DFT results

Ba<sub>2</sub>Sr<sub>2</sub>CuPdO<sub>4</sub>Se<sub>2</sub> [I-4m2, tetragonal]; LAK (remark: doubtful: it includes the strain energy of another functional's geometry); enthalpy of mixing ΔH<sub>mix</sub> from the I4/mmm end members BaSrCuO<sub>2</sub>Se and BaSrPdO<sub>2</sub>Se: -1.595 meV per atom